DFT results

crystal & space group & theory & result \\
\hline
Zn$_6$AuAg$_3$ & P2$_1$/m & DFT (r2SCAN) & mean Bader charge (Ag) -0.28 e; mean Bader charge (Au) -0.68 e; mean Bader charge (Zn) 0.25 e \\
C$_8$H$_{20}$Cl$_4$CuN$_2$O$_4$ & P2$_1$/c & r2SCAN+rVV10 & mean Bader charge (N) -1.13 e; mean Bader charge (H) 0.24 e; mean Bader charge (Cu) 1.00 e; mean Bader charge (C) 0.49 e; mean Bader charge (O) -1.25 e; mean Bader charge (Cl) -0.65 e \\
Pd$_2$Co$_3$AgSe$_8$ & R3m & DFT (r2SCAN) & mean Bader charge (Ag) 0.32 e; mean Bader charge (Co) 0.57 e; mean Bader charge (Pd) 0.20 e; mean Bader charge (Se) -0.31 e \\
In$_2$AgCu & Amm2 & DFT (r2SCAN) & mean Bader charge (Cu) -0.24 e; mean Bader charge (Ag) -0.45 e; mean Bader charge (In) 0.34 e \\
PtCuBa$_3$O$_6$ & C2/c & r2SCAN+U & mean Bader charge (Ba) 1.55 e; mean Bader charge (Cu) 1.06 e; mean Bader charge (Pt) 1.47 e; mean Bader charge (O) -1.20 e \\
CuAgFr$_2$F$_6$ & I4/mmm & DFT (r2SCAN) & mean Bader charge (Fr) 0.95 e; mean Bader charge (Ag) 0.91 e; mean Bader charge (Cu) 1.66 e; mean Bader charge (F) -0.74 e \\
SnAlV$_4$ & Cmmm & DFT (r2SCAN) & mean Bader charge (V) 0.21 e; mean Bader charge (Al) 0.04 e; mean Bader charge (Sn) -0.90 e \\
K$_5$Rb$_2$O$_2$I$_3$ & I4/mmm & r2SCAN+rVV10 & mean Bader charge (Rb) 0.79 e; mean Bader charge (K) 0.78 e; mean Bader charge (O) -1.52 e; mean Bader charge (I) -0.82 e \\
IrCoZnO$_6$ & P$\bar{3}$1c & r2SCAN+U & mean Bader charge (Zn) 1.47 e; mean Bader charge (Co) 1.57 e; mean Bader charge (Ir) 2.34 e; mean Bader charge (O) -0.89 e \\
UIBr6 & C2/m & r2SCAN+rVV10 & mean Bader charge (U) 2.25 e; mean Bader charge (I) 0.26 e; mean Bader charge (Br) -0.42 e \\
Sn2MoO6 & P42/mnm & r2SCAN+U & mean Bader charge (Sn) 2.61 e; mean Bader charge (Mo) 2.43 e; mean Bader charge (O) -1.27 e \\
GaNiS$_2$ & P$\bar{4}$m2 & DFT (r2SCAN) & mean Bader charge (Ni) 0.54 e; mean Bader charge (Ga) 1.25 e; mean Bader charge (S) -0.90 e \\
Cd$_2$Cs$_2$AsP & P4mm & r2SCAN+rVV10 & mean Bader charge (Cs) 0.69 e; mean Bader charge (Cd) 0.49 e; mean Bader charge (As) -1.15 e; mean Bader charge (P) -1.22 e \\
C$_8$H$_2$O$_4$Br$_4$ & C2/m & r2SCAN+rVV10 & mean Bader charge (C) 0.44 e; mean Bader charge (H) 0.66 e; mean Bader charge (O) -1.22 e; mean Bader charge (Br) 0.01 e \\
GaCuLa$_2$Se$_5$ & Cmc2$_1$ & r2SCAN+rVV10 & mean Bader charge (La) 1.83 e; mean Bader charge (Cu) 0.36 e; mean Bader charge (Ga) 1.07 e; mean Bader charge (Se) -1.02 e \\
CrCe$_2$Cs$_2$Se$_6$ & C2/m & r2SCAN+rVV10 & mean Bader charge (Cs) 0.80 e; mean Bader charge (Ce) 1.84 e; mean Bader charge (Cr) 1.30 e; mean Bader charge (Se) -1.10 e \\
Al$_3$Zr$_{12}$Sc & P4/mmm & DFT (r2SCAN) & mean Bader charge (Sc) 1.18 e; mean Bader charge (Zr) 0.22 e; mean Bader charge (Al) -1.27 e \\
K3Pu2HfSe6 & C2/m & r2SCAN+rVV10 & mean Bader charge (K) 0.79 e; mean Bader charge (Pu) 1.62 e; mean Bader charge (Hf) 2.08 e; mean Bader charge (Se) -1.28 e \\
Ti3PtN & Pm-3m & DFT (r2SCAN) & mean Bader charge (Ti) 1.53 e; mean Bader charge (Pt) -2.62 e; mean Bader charge (N) -1.98 e \\
CuIr$_3$Mg$_4$ & I4/mmm & DFT (r2SCAN) & mean Bader charge (Mg) 1.61 e; mean Bader charge (Ir) -1.91 e; mean Bader charge (Cu) -0.68 e \\
Rh$_2$LaB$_2$ & Fddd & DFT (r2SCAN) & mean Bader charge (La) 1.63 e; mean Bader charge (Rh) -0.63 e; mean Bader charge (B) -0.19 e \\
YMgHg2 & Fm-3m & DFT (r2SCAN) & mean Bader charge (Y) 1.65 e; mean Bader charge (Mg) 1.52 e; mean Bader charge (Hg) -1.58 e \\
ZrTi2AgC & P4/mmm & DFT (r2SCAN) & mean Bader charge (Zr) 1.60 e; mean Bader charge (Ti) 1.35 e; mean Bader charge (Ag) -1.93 e; mean Bader charge (C) -2.38 e \\
AgY$_5$Te$_4$ & I4/m & r2SCAN+rVV10 & mean Bader charge (Ag) -2.15 e; mean Bader charge (Y) 1.66 e; mean Bader charge (Te) -1.53 e \\